DFT results

* RuCl(CO)2 adsorbed on Al/Ru-terminated RuAl(110): RPBE//rev-vdW-DF2 (remark: the same calculation in rev-vdW-DF2 missed its lab check) formation energy (against Ru(s), CH4(g), H2O(g), HCl(g) and H2(g)) 2.52 eV
* Ru(Me-amd) adsorbed on Ru(10-15) precovered with 13.3 O per nm², 1.35 nm² cell, Me-amd: N,N'-dimethylacetamidinate: RPBE//rev-vdW-DF2 (remark: the same calculation in rev-vdW-DF2 missed its lab check on clean surfaces; the layer rearranges into a higher form than its reference, and a lower one may exist; the search may have missed a lower arrangement of the layer) formation energy (against Ru(s), CH4(g), NH3(g) and H2(g)) 6.52 eV
* O substituting for N near the interface of Al2O3 on GaN(0001), 6.1 Å into the GaN from interface 2, the N face, (000-1), of GaN against Al2O3, at a site bonded to 4 Ga, Fermi level at the VBM of GaN, against O2 molecules and N2 molecules: HSE06 (remark: one site in one model; not checked against measurements) formation energy (charge +1) -4.09 eV
* AlH(Me-amd) adsorbed on Al-terminated NiAl(100), Me-amd: N,N'-dimethylacetamidinate: rev-vdW-DF2 (remark: this method missed its lab check) formation energy (against Al(s), CH4(g), NH3(g) and H2(g)) 1.05 eV
* Hf(CH3OH)(MeCp)2(NH) adsorbed on Hf/N-terminated HfN(100): optB88-vdW//rev-vdW-DF2 (remark: the same calculation in rev-vdW-DF2 missed its lab check; a pose with a barely broken bond is lower; some starts fell apart, so it may be short-lived) formation energy (against Hf(s), CH4(g), H2O(g), NH3(g) and H2(g)) 8.72 eV
* HCO on Rh(211) in the presence of preadsorbed Cp (1.7 × 10¹⁴ cm⁻²), supercell area of 1.78 nm²: rev-vdW-DF2 (remark: this method missed its lab check on clean surfaces; the search may have missed a lower arrangement of the layer) formation energy (against CH4(g), H2O(g) and H2(g)) 0.99 eV
* SiH3SiHSiH3 on Ru/Si-terminated RuSi(110) (CsCl type) with 12.3 O/nm² precoverage, supercell area of 0.97 nm²: RPBE//rev-vdW-DF2 (remark: the same calculation in rev-vdW-DF2 missed its lab check on clean surfaces; the surface itself rearranges; the layer rearranges into a lower form than its reference; the search may have missed a lower arrangement of the layer; may include a further rebuilding of the surface) formation energy (against SiH4(g) and H2(g)) 0.71 eV
* Ti(CH3)2 adsorbed on Si/Ti-terminated C54-TiSi2(131) (axes a < b < c): rev-vdW-DF2 (remark: this method missed its lab check) formation energy (against Ti(s), CH4(g) and H2(g)) -0.79 eV
* O_i near the SiO2/4H-SiC interface on the polar c-plane faces, 5.0 Å into the amorphous SiO2 from interface 2, the C face, (000-1), of 4H-SiC against SiO2, bonded to 2 Si at charge 0, bonded to 2 Si at charge -2, Fermi level at the VBM of 4H-SiC, against O2 molecules: HSE06 (remark: one site in one model; not checked against measurements) formation energy (charge 0) 1.38 eV
* SiHI2 on Cp-covered CoSi(100) (mixed Co/Si termination, initially 1.9 Cp ligands per nm²), supercell area of 1.56 nm²: optB88-vdW//rev-vdW-DF2 (remark: the same calculation in rev-vdW-DF2 missed its lab check on clean surfaces) formation energy (against HI(g), SiH4(g) and H2(g)) -3.50 eV
* near-interface H interstitial in SiO2/Si(111), 0.1 Å from interface 1 on the amorphous SiO2 side, Fermi level at the Si VBM, H2 molecules as reference, 2 Si neighbours (q = +1), 1 Si neighbours (q = -1): HSE06 (remark: one site in one model; not checked against measurements) formation energy (charge +1) 0.35 eV, formation energy (charge 0) 1.06 eV, formation energy (charge -1) 1.76 eV
* Zr(CH3)Br3 at Al-terminated ZrAl3(110) (D0₂₃ phase): optB88-vdW//rev-vdW-DF2 (remark: the same calculation in rev-vdW-DF2 missed its lab check) formation energy (against Zr(s), HBr(g), CH4(g) and H2(g)) -6.19 eV